Ge3CSi6 (space group Cm, No. 8) | PBE (remark: doubtful: the cell and its end members may not have kept one structure) | E_mix (ref. Ge2Si3 and C2Si3, both Cm): 39.27 meV atom⁻¹
GeC3Si6 (space group Cm, No. 8) | PBEsol (remark: doubtful: the cell and its end members may not have kept one structure) | E_mix (ref. Ge2Si3 and C2Si3, both Cm): -69.41 meV atom⁻¹